Simulation summary

According to DFT (r2SCAN), rhombohedral Sn2Cd2BaNa2 (R-3m) has an interband part of Im ε(ω) at a photon energy of 3 eV of 16 and an interband part of Im ε(ω) at a photon energy of 5 eV of 4.6.
At the r2SCAN+rVV10 level, SrZn2Sb2 (P-3m1) shows a main component Vzz of the EFG tensor at Sr of -0.07 ×10²¹ V/m², an electric field gradient asymmetry η at the strontium nucleus of 0.00, a magnitude of the Sr quadrupole coupling constant of 0.486 MHz, a highest zero-field quadrupole resonance frequency of the Sr nuclei of 0.081 MHz, a main component Vzz of the EFG tensor at Zn of 1.16 ×10²¹ V/m² and an electric field gradient asymmetry η at the zinc nucleus of 0.00.
At the r2SCAN+rVV10 level, orthorhombic ordered CsI0.8Cl0.2 (Immm) shows an avg. Bader vol. (Cs) of 42.0 Å³, an avg. Bader vol. (I) of 63.1 Å³ and an avg. Bader vol. (Cl) of 43.5 Å³.
According to DFT (r2SCAN), tetragonal AgPt3Zr8 (P4/mmm) has an elastic stiffness constant C11 of 223 GPa, an elastic stiffness constant C12 of 93.4 GPa, an elastic stiffness constant C13 of 109 GPa, an elastic stiffness constant C33 of 154 GPa, an elastic stiffness constant C44 of 71.0 GPa and an elastic stiffness constant C66 of 49.2 GPa.
At the DFT (r2SCAN) level, tetragonal AlIr2Fe4Si (P-4m2) shows a reflectance at a wavelength of 450 nm of 48 %, a reflectance at a wavelength of 550 nm of 61 %, a reflectance at a wavelength of 633 nm of 62 % and a reflectance at a wavelength of 650 nm of 61 %.
According to DFT (r2SCAN), tetragonal Au2PdMg (I-4m2) has a main component Vzz of the EFG tensor at Mg of -0.39 ×10²¹ V/m², an electric field gradient asymmetry η at the magnesium nucleus of 0.00, a magnitude of the Mg quadrupole coupling constant of 1.88 MHz, a highest zero-field quadrupole resonance frequency of the Mg nuclei of 0.565 MHz, a main component Vzz of the EFG tensor at Pd of 4.38 ×10²¹ V/m² and an electric field gradient asymmetry η at the palladium nucleus of 0.00.
At the r2SCAN + SOC level, rhombohedral K2MgSe2O6 (R-3m) shows a valence-band spin splitting of 0.00 meV, an α (VB spin splitting) of 0.00 eV Å, a SOC-induced conduction-band spin splitting of 0.00 meV and a SOC-induced spin-splitting parameter α (conduction band) of 0.00 eV Å.
According to r2SCAN shifted to the HSE06 gap, tetragonal Ga4Pb4GeS12 (P-421c) has an index of refraction at 589 nm for light polarized perpendicular to the c-axis of 2.78 and a c-axis refractive index at 589 nm of 2.82.
At the DFT (r2SCAN) level, orthorhombic CrZn2N3 (Cmc21) shows a main component Vzz of the EFG tensor at Zn of -1.64 ×10²¹ V/m², an electric field gradient asymmetry η at the zinc nucleus of 0.34, a magnitude of the Zn quadrupole coupling constant of 4.83 MHz, a highest zero-field quadrupole resonance frequency of the Zn nuclei of 1.42 MHz, a main component Vzz of the EFG tensor at Cr of -3.75 ×10²¹ V/m² and an electric field gradient asymmetry η at the chromium nucleus of 0.08.
At the DFT (r2SCAN) level, orthorhombic CuTmB5O10 (Ibam) shows a hole effective mass along the b axis of 4.3 m₀, an effective hole mass parallel to a of 14 m₀ and a mh* along c of 18 m₀.
According to DFT (r2SCAN), orthorhombic Ga4La3 (Immm) has a K0 of 56 GPa.
At the DFT (r2SCAN) level, orthorhombic Cu3Ca2 (Cmce) shows a main component Vzz of the EFG tensor at Ca of -1.91 ×10²¹ V/m², an electric field gradient asymmetry η at the calcium nucleus of 0.84, a magnitude of the Ca quadrupole coupling constant of 1.88 MHz and a highest zero-field quadrupole resonance frequency of the Ca nuclei of 0.373 MHz.